Simulation summary

Task: estimate the r2SCAN+U result for Cl8Np2Rb in P-1.
Answer: calculated VBM–CBM gap 0.0 eV